DFT results

LAK on r2SCAN geometries predicts that an In atom (bonded to 5 O and 1 H; to 5 O without the defect; 2.08 Å from the defect) at interstitial H (charge -1; as H on metal; nearest metals Zn at 1.8 Å, Ga at 1.8 Å, In at 2.1 Å, In at 2.7 Å and Zn at 3.1 Å) in amorphous InGaZnO4 (remark: such values missed their lab check, which had only other elements; a learned potential made the glass; usually not the lowest form at this charge) has a quadrupole coupling C_Q of ¹¹⁵In of 268 MHz.